Pt₃Bi₂Se₂ (space group I2₁3, #199), point defect Te_Se, 1 out of 8 by HSE -> substitution energy 0.20 eV
La₂Rh₃ZnSi₄ (space group P4̄m2, #115), point defect Co_Rh (5-fold site), 1 out of 12 by r²SCAN+rVV10 -> substitution energy 0.90 eV
Sc₂AsTe (space group R3̄m, #166), point defect Br_Te, 1 out of 7 by GGA-PBEsol -> substitution energy 0.03 eV
Ti₈CN₄ (space group P4̄m2, #115), point defect W_Ti (site 1 of 4), 1 out of 16 by MACE-MPA-0 (machine-learned potential) -> substitution energy 1.59 eV